Simulation summary

Formula, Space group, System, Method, Remark, Fermi contact term for ⁶⁹Ga [MHz], Axial hyperfine coupling constant b of ⁶⁹Ga (with A∥ = a + 2b) [MHz]
wurtzite GaN, P63mc, "As on N's site next to Mn on Ga's site, charge +1, spin 3/2, about Cs symmetry, nucleus: Ga with 4 N at 1.92 to 1.98 Å, 2.88 Å from the atom with the most spin", r2SCAN on HSE06 geometries, the isotropic part lacks core polarization; in a test radical the isotropic part was over 25% off the all-electron value, 19.1, 1.05